Computed values

a-InGaZnO<sub>4</sub> (cooling rate 270 K/ps), Ga atom (neighbours O at 1.87, 1.87 and 1.87 Å; H at 1.53 Å; nearest metal Zn at 3.02 Å; 1.53 Å from the defect) at an O vacancy holding one H (charge +1; as H on metal; the missing O was bonded to 1 In and 3 Zn; nearest metals Zn at 1.9 Å, Zn at 2.3 Å, In at 2.6 Å, Zn at 2.9 Å and Ga at 3.2 Å) / r²SCAN (remark: such values missed their lab check; a learned potential made the glass; includes a lasting rearrangement of the glass) / nuclear quadrupole coupling constant C_Q of ⁷¹Ga -29.2 MHz / EFG tensor asymmetry 0.16